Q: What does DFT-PBEsol give for a kink in the close-packed A ledge with a square microfacet on the (111) surface plane of cubic Al (space group Fm-3m) (kinked (659) surface without reconstruction, kink separation 9.9 Å, terraces of width 9.4 Å, 11-coordinate aluminum atom counting bonds up to 3.41 Å)?
A: The outward displacement from the bulk site (normal to the vicinal surface) is 0.04 Å and the mean change in its bond lengths from the bulk is 0.3 %.

Q: What does DFT-r2SCAN give for Rh diffusion via vacancies in cubic CoSi2 (space group Fm-3m) (starting from an Rh_Si–V_Si pair, whose minimum-energy arrangement puts Rh on the Co sublattice)?
A: The Bader charge of Rh (at the transition state) is -1.33 e, the magnetic moment of Rh (at the transition state) is 0 μB, the relaxation volume (at the transition state) is -6.0 Å³, the shortest Rh-Si distance (at the transition state) is 2.31 Å and the shortest Rh-Co distance (at the transition state) is 2.57 Å.

Q: What does binary-encounter-Bethe (BEB) theory on G0W0 levels//ωB97X-D3(BJ) give for gaseous Ni(CO)2(NMe3) (name: dicarbonyl(trimethylamine)nickel) (remark: not checked against measurements)?
A: The total electron-impact ionization cross section at 8 eV is 0.253 Å², the total electron-impact ionization cross section at 10 eV is 0.955 Å², the total electron-impact ionization cross section at 12 eV is 1.67 Å², the total electron-impact ionization cross section at 15 eV is 2.97 Å², the total electron-impact ionization cross section at 20 eV is 7.13 Å² and the total electron-impact ionization cross section at 30 eV is 13.8 Å².

Q: What does RPBE on r2SCAN geometries give for Ga diffusion via vacancies in tetragonal Ti2CN (space group I4_1/amd) (ordered alloy, substitutional on the Ti site, paired with a Ti vacancy) (remark: the same calculation in r2SCAN missed its lab check; diffusion in real samples may be far faster)?
A: The activation energy of diffusion with equilibrium vacancies (against bulk Ti) is 8.92 eV.

Q: What does RPBE ΔSCF on r2SCAN+rVV10 geometries give for a surface Cu atom (bonded to 9 Cu, and to C of the adsorbate; 0.1 Å above the adsorbate-free surface's top heavy atom; one of 2 alike) beside intact adsorbed C2H2 on bare Cu(111) (coverage 1.14 per nm²)?
A: The core-level Cu 2p3/2 binding energy (from the Fermi level, calibrated to one measured line) is 932.77 eV and the core-level Cu 2p3/2 binding-energy shift (relative to the substrate's own line) is -0.04 eV.

Q: What does ωB97M-V//ωB97X-D3(BJ) give for the gas-phase dissociation SeMe(OtBu)⁻ → SeMe⁻ + OtBu (remark: not checked against measurements)?
A: The dissociation energy at 0 K is 0.96 eV.

Q: What does DD-PBE0 + transition-state theory with r2SCAN prefactors give for interstitial H in amorphous In-W oxide (In:W = 5:1) (165-atom sample no. 3) (remark: a learned potential made the glass; the activation energy is too high, to judge by measurements on In-Ga-Zn oxides)?
A: The log10 of the defect's diffusivity in cm²/s (at 100 °C, Fermi level at the conduction band minimum, with trapping at charge -1) is -24.1, the log10 of the defect's diffusivity in cm²/s (at 200 °C, Fermi level at the conduction band minimum, with trapping at charge -1) is -19.2, the log10 of the defect's diffusivity in cm²/s (at 300 °C, Fermi level at the conduction band minimum, with trapping at charge -1) is -15.9 and the log10 of the defect's diffusivity in cm²/s (at 400 °C, Fermi level at the conduction band minimum, with trapping at charge -1) is -13.7.

Task: estimate the BEEF-vdW on rev-vdW-DF2 geometries result for an ordered monolayer of the amine C12H27N (R-NH2 → RNH2*, R = dodecyl) on Ta-terminated (0001) face of θ-TaN (surface density 5.38 molecules per nm², 2 in each cell) (remark: not checked against measurements; the uncoated surface has a lower, rebuilt form).
Answer: reaction energy per molecule (from the uncoated surface and the gas, negative if favourable) -1.28 eV

Q: What does r2SCAN on r2SCAN+rVV10 geometries give for a surface Ge atom (bonded to H and 2 Ge, and to Cl of the adsorbate; level with the adsorbate-free surface's top heavy atom; one of 2 alike) beside reacted Cl2 (split into 2 × Cl (on Ge)) on H–Ge(100)(2×1) with one Ge–H bond per dimer atom (surface concentration Γ = 0.78 nm⁻²) (remark: other products may be lower)?
A: The Bader charge of Ge (ground state) is 0.73 e, the Bader charge of Ge (with the core hole, counting its charge) is 0.56 e and the range of the initial-state Ge 3d5/2 shifts over the like atoms (highest less lowest) is 0.09 eV.

Q: What does DFT-HSE06 give for interstitial hydrogen near the interfaces of a ZrO2/SiO2 bilayer dielectric on Si(001) (0.3 Å on the a-SiO2 side of interface 4, the lower (001) face of Si, +1 state bonded to 1 O, -1 state bonded to 1 Si) (remark: one site in one model; its depth differs with its charge)?
A: The net spin moment (charge state -1) is 0.00 μB, the length of the H atom's shortest bond, to Si (charge state -1) is 1.451 Å and the intrinsic atomic orbital (IAO) charge of the H atom (charge state -1) is -0.16 e.

Q: What does ωB97X-D3(BJ) give for the encounter complex of RhCl(CO)2 and CH3C(O)OH in the gas-phase protolysis yielding Rh(CH3C(O)O)(CO)2 and HCl (singlet state)?
A: The Rh-Cl distance (bond that the reaction breaks) is 2.35 Å, the Rh-Cl Mayer bond order (bond that the reaction breaks) is 0.63, the H-O distance (bond that the reaction breaks) is 1.01 Å, the H-O Mayer bond order (bond that the reaction breaks) is 0.83, the Rh-O distance (bond that the reaction forms) is 2.13 Å and the Rh-O Mayer bond order (bond that the reaction forms) is 0.25.

Q: What does DFT (LDA) give for Zn-Si co-doped wurtzite Al0.67Sc0.33N with 2.08% Zn and 2.08% Si on the cation sites (zero stress, one Al30Sc16SiZnN48 SQS supercell, coherent switching path through the planar layered-hexagonal structure) (remark: the same calculation in r2SCAN+rVV10 missed its lab check; real films switch at far lower fields)?
A: The intrinsic coercive field from the path's steepest slope (forward) is 8.5 MV/cm and the intrinsic coercive field from the path's steepest slope (backward) is 7.7 MV/cm.

Task: estimate the r2SCAN+rVV10 result for the reaction Ge-Ge + H2S → Ge-SH + H-Ge of one molecule with one Ge-Ge bond in a-GeSe (at one 2.6 Å bond picked for a low transition state, with the attacked Ge bonded to 2 Se and 1 Ge, and the leaving Ge to 2 Se and 2 Ge at angles of 103°, 110° and 127° to the bond, at the transition state) (remark: a learned potential made the glass; other bonds change too).
Answer: Bader charge of the attacked Ge 0.74 e, Bader charge of the leaving Ge 0.63 e, Bader charge of the molecule's S -0.27 e and Bader charge of the transferred H -0.02 e

Task: estimate the DD-PBE0 on HSE06 geometries result for Al on Zr's site next to La on Zr's site in monoclinic ZrO2 (space group P21/c) (charge -1, spin 1/2, about C1 symmetry, nucleus: Zr with 7 O at 2.03 to 2.36 Å, 2.15 Å from the atom with the most spin) (remark: this charge is never the stable one).
Answer: quadrupole coupling eQVzz/h of ⁹¹Zr -39.4 MHz and net spin on the atom (in its Voronoi cell) -0.018 electrons

Q: What does rev-vdW-DF2 give for SiH2Cl adsorbed on Si-terminated NiSi2(111) precovered with 1.7 PF3 per nm² (1.15 nm² cell) (remark: this method missed its lab check on clean surfaces; an adsorbed state may be short-lived)?
A: The formation energy (against SiH4(g), HCl(g) and H2(g)) is -1.63 eV and the change in adsorption energy from the clean surface (positive if weaker) is -0.11 eV.

Task: estimate the optB88-vdW//rev-vdW-DF2 result for the reaction SiHCl3* → SiCl3* + H* on Si-terminated TaSi2(10-12) precovered with 7.9 CH3O per nm² (1.53 nm² cell) (remark: the same calculation in rev-vdW-DF2 missed its lab check on clean surfaces' barriers; the layer has a lower arrangement that the search missed; the surface itself rearranges; counts from the reactant's rearranged layer; the search may have missed a lower arrangement of the layer; may include a further rebuilding of the surface; the barrier may be too low, as DFT didn't follow the whole path).
Answer: energy of the transition state relative to the gas-phase reactant -0.09 eV

Q: What does DFT-r2SCAN give for substitutional N_Si near the interface of SiO2 with an Si(001) substrate (Δz = 2.9 Å into Si from interface 2, site with coordination 4 (all Si)) (remark: one site in one model; the same calculation in HSE06 missed its lab check)?
A: The effective correlation energy U (charge 0) is 0.72 eV.

Task: estimate the HSE06 on r2SCAN geometries result for an O atom (bonded to 3 In at 2.07 to 2.17 Å) in amorphous In-Ga-Zn-O (In:Ga:Zn = 10:1:1) (quenched structure 7, no defects) (remark: such values missed their lab check; a learned potential made the glass).
Answer: quadrupole coupling C_Q of ¹⁷O 5.60 MHz

Task: estimate the optB86b-vdW result for a bilayer of PtSSe (S-Pt-Se from the bottom) on HfS2 in AbC CbA stacking (sites lettered from the bottom, anions in capitals, strained to a common lattice) (remark: not checked against measurements).
Answer: electrostatic potential step (vacuum above minus below) 823.3 mV

Task: estimate the DFT-r2SCAN result for hexagonal WC (space group P-6m2) (WC-type phase, hydrostatically compressed to 4 GPa, then stretched along [0001], other stresses kept at their preload values, stress and strain measured from the preloaded state) (remark: past the first instability in r2SCAN).
Answer: true tensile stress (at 15% tensile strain) 96.3 GPa, true tensile stress (at 17.5% tensile strain) 104.4 GPa, true tensile stress (at 20% tensile strain) 110.0 GPa, true tensile stress (at 22.5% tensile strain) 113.3 GPa, true tensile stress (at 25% tensile strain) 114.9 GPa and true tensile stress (at 27.5% tensile strain) 115.5 GPa

Task: estimate the harmonic transition-state theory on optB88-vdW//rev-vdW-DF2 result for CH3CH2OH* → CH3CHOH* + H* on Ru(0001) precovered with 1.3 cod nm⁻² (1.59 nm² cell, cod: 1,5-cyclooctadiene) (remark: the same calculation in rev-vdW-DF2 missed its lab check on clean surfaces' barriers).
Answer: log10 of the forward rate constant in s⁻¹ (200 °C) 3.4, log10 of the forward rate constant in s⁻¹ (300 °C) 4.9, log10 of the forward rate constant in s⁻¹ (400 °C) 6.0 and log10 of the backward rate constant in s⁻¹ (300 °C, per site at unit coverages) 4.4

Q: What does optB88-vdW//rev-vdW-DF2 give for splitting of Rh(CH2CHCH2)(CO)* into co-products Rh(CH2CHCH2)* and CO* on the (100) face of rhodium (remark: the same calculation in rev-vdW-DF2 missed its lab check)?
A: The activation barrier from the adsorbed reactant is 0.23 eV.

Task: estimate the LAK ΔSCF on r2SCAN geometries result for an In atom (with a share of the trapped electrons; neighbours O at 2.17, 2.26, 2.27 and 2.43 Å; nearest metal Zn at 2.80 Å; 1.64 Å from the defect) at an O vacancy (charge 0; the missing O was bonded to 1 In and 2 Zn; nearest metals Zn at 1.6 Å, In at 1.6 Å, Zn at 1.9 Å, Ga at 3.4 Å and Ga at 3.6 Å) in amorphous In-Ga-Zn-O (In:Ga:Zn = 1:2:1) (remark: not checked against measurements; a learned potential made the glass).
Answer: core-level In 3d binding-energy shift (relative to its element's mean in the defect-free film) -0.20 eV

Q: What does HSE06-D3(BJ)//r2SCAN+rVV10 give for the etch step (*N)2ZrF2 + HF(g) → (*N)ZrF3 + *NH (HF breaking the Zr-N back bond; once the site has reacted with 1 HF; Zr in place of the reacting Si atom; the site also has a dative bond to *NH; the site also has a dative bond to *NH2) on β-Si3N4(0001) with a mixed termination of 6.0 NH2 nm⁻² and 6.0 NH nm⁻² (1.50 nm² surface cell) (remark: the saddle covers only a later part of the step; the saddle may be that of another motion)?
A: The calculated gap of the thin slab with its surface states (at the transition state) is 4.64 eV.

Q: What does optB88-vdW//rev-vdW-DF2 give for NbCl5(ads) → NbCl4(ads) + Cl(ads) on NbSi2(10-12) (Si termination, Si precoverage 13.7 nm⁻²) (surface cell area 1.53 nm²) (remark: the same calculation in rev-vdW-DF2 missed its lab check on clean surfaces' barriers; the layer has a lower arrangement that the search missed; the surface itself rearranges)?
A: The energy of the transition state relative to the gas-phase reactant is -1.61 eV and the energy of the transition state less that on the clean surface, both relative to the gas is 0.58 eV.

Q: What does rev-vdW-DF2 give for the reaction Rh(CH2CHCH2)(CO)* → Rh(CO)* + CH2CHCH2* on Al/Rh-terminated RhAl(110) precovered with 4.9 AlCl per nm² (1.01 nm² cell) (remark: this method puts whole depositions too far uphill; an adsorbed state may be short-lived)?
A: The reaction energy (each species adsorbed separately) is -0.48 eV.

Task: estimate the transition-state theory on HSE06-D3(BJ)//r2SCAN+rVV10 result for the etch step H2O2(g) → H2O (near the surface, with no covalent bond to it) + O (on the site's own Si and its neighbour H), with the surface's Si-H (the named bond) parted (the first reaction of H2O2 near the Si-H end group's bond of (*Si)(*SiH)2SiH) on Si(110) surface with each topmost Si atom bonded to one H atom (1.25 nm² surface cell) (remark: r2SCAN+rVV10 missed its lab check on barriers; another bond may react more easily).
Answer: log10 of the rate of crossing the barrier in s⁻¹ (from the gas at 1 Torr, per free site, 25 °C) -13.4, log10 of the rate of crossing the barrier in s⁻¹ (from the gas at 1 Torr, per free site, 250 °C) -6.3, log10 of the rate of crossing the barrier in s⁻¹ (from the gas at 1 Torr, per free site, 600 °C) -2.2, log10 of the rate constant of crossing the barrier in s⁻¹ (from the adsorbed state, 25 °C) -6.9 and log10 of the rate constant of crossing the barrier in s⁻¹ (from the adsorbed state, 250 °C) 1.1

Q: What does BEEF-vdW on rev-vdW-DF2 geometries give for an ordered monolayer of the sulfonic acid C6H6O3S (R-SO3H → RSO3* + ½ H2, R = phenyl) on (111) face of bare silver (remark: not checked against measurements; a small difference, which magnifies errors)?
A: The reaction energy per added molecule (on going from 3.47 to 3.97 per nm², negative if favourable) is -0.9 eV and the reaction energy per added molecule (on going from 3.97 to 4.63 per nm², negative if favourable) is -0.9 eV.

Q: What does ωB97M-V//ωB97X-D3(BJ) give for the gas-phase dissociation Ti(GeH3)(NMe2)3⁻ → Ti(NMe2)3⁻ + GeH3 (remark: not checked against measurements; a ground state's spin is unsure)?
A: The dissociation energy at 0 K is 3.35 eV.

Q: What does PBEsol ΔSCF on HSE06 geometries give for an added In atom (bonded to 4 O at 2.01 to 2.09 Å; 0.9 Å into the amorphous Al2O3 from the interface) at In on Al's site (charge 0; 0.9 Å into the amorphous Al2O3 from the interface) in a stack of a-Al2O3 on a-InGaZn4O7 (remark: atoms' shifts narrowly missed their lab check; one small model of the interface; includes this model's interface dipole)?
A: The core-level In 3d binding-energy shift (relative to the mean line inside the amorphous InGaZn4O7 without the defect) is 0.25 eV, the initial-state part of the In 3d shift (relative to the mean line inside the amorphous InGaZn4O7 without the defect) is -0.05 eV and the final-state (screening) part of the In 3d shift (relative to the mean line inside the amorphous InGaZn4O7 without the defect) is 0.30 eV.

Task: estimate the rev-vdW-DF2 result for a parallel bilayer of GaSe-type AlSe on PtSe2 in AbC AbbA stacking (sites lettered from the bottom, anions in capitals, strained to a common lattice) (remark: not checked against measurements; sensitive to the choice of valence shells).
Answer: interlayer spacing between the facing atomic planes 3.061 Å

Q: What does r2SCAN molecular dynamics give for the Mo primary knock-on atom (PKA) in MoS2 (2H form, struck atom bound to 6 sulfur atoms, supercell of 150 atoms at 0 K on the r2SCAN+rVV10 lattice, initial momentum approx. 3° off [0001] and 48° off the direction toward a bonded neighbour, its line passing 0.2 Å from the S site 4.7 Å further on) (remark: not checked against measurements; from the kinematics of one head-on collision with a free atom)?
A: The minimum Xe ion energy to give the threshold recoil (for any lasting damage) is 15.4 eV and the minimum electron energy to give the threshold recoil (for any lasting damage) is 454 keV.